Calculated properties

At the PET-OMAD-S (machine-learned potential) level, neutral antisite Ta on the Zr sublattice in S<sub>2</sub>TaTe<sub>2</sub>Zr (space group P3m1, no. 156) (pure-element reservoirs, 24-atom supercell) (remark: doubtful: it includes the strain energy of another functional's geometry) shows a defect formation energy of 1.70 eV.
At the HSE12 level, the (11-20) surface plane of GeNbRu (space group P-6m2, no. 187) (slab thickness = 4.2 Å) shows a work function of 4.66 eV.